Computed values

Compound	System	Theory	Remark	Result
Pca2_1 HfO₂ (010) slab in vacuum (2 cation layers)	polar axis c, with 2 × (O replaced by 2 F) on each face per 26 Å² cell	one-shot HSE06 on r2SCAN+rVV10 orbitals and geometries	not checked against measurements	ΔE_bulk of the parent phase relative to the m-phase (P21/c) 71.9 meV per cation
a free-standing (001) film of 2 cation layers cut from non-polar orthorhombic (Pbcn) ZrO2	indexed on a 5.0 × 5.6 × 5.2 Å cell, bare	one-shot HSE06 on r2SCAN+rVV10 orbitals and geometries	not checked against measurements	ΔE_bulk of the parent phase relative to the m-phase (P21/c) 108.6 meV per cation
Pca2_1 Hf₀.₅Zr₀.₅O₂ (111) slab in vacuum (5 cation layers)	polar axis c, Hf and Zr in alternate planes, in-plane lattice relaxed, with areas as cut, bare	LDA on r2SCAN+rVV10 geometries	not checked against measurements	ΔE_bulk of the parent phase relative to the m-phase (P21/c) 43.3 meV per cation; vacuum level difference between the polar faces (positive minus negative) -1.92 eV